Simulation summary

orthorhombic AlCaCu$_{2}$Sr (Imm2) by r2SCAN => E$_{f}$ -0.17 eV atom⁻¹